First-principles data

With r2SCAN, we obtain for a Ca6Au5(100) slab (Immm, orthorhombic) a work function φ of 2.89 eV. Calculations on a HfZn(310) slab (Pm-3m, cubic) with PBEsol yield a work function φ of 4.04 eV. With r2SCAN, we obtain for a Ba9Pd6O2(3-1-21) slab (R-3, rhombohedral) a work function φ of 2.34 eV. Calculations on the (112) surface of ZrAl2Si (Pmma) with r2SCAN yield a work function φ of 4.08 eV. With r2SCAN+rVV10, we obtain for an Y2Si3(010) slab (Immm, orthorhombic) a work function φ of 4.91 eV. With r2SCAN, we obtain for the (0001) surface of Sc2ZrTlP2S2 (P63/mmc) a work function φ of 3.07 eV. With r2SCAN, we obtain for a cementite-type Fe3B(121) slab a work function φ of 4.53 eV. With r2SCAN, we obtain for a Sc2FeRu2Al(010) slab (Cmcm, orthorhombic) a work function φ of 3.65 eV.